Computed values

Pb2Sc2Se5 (space group P-3m1)
functional: rev-vdW-DF2
remark: without LO-TO splitting
maximum zone-center phonon frequency (no LO-TO splitting): 253 cm⁻¹

TiTa2Nb2N5 (space group R3m), pressure: 12 GPa
functional: revPBE
near-Fermi-level density of states (DOS, window half-width ≈ 0.2 eV): 0.437 states/eV per atom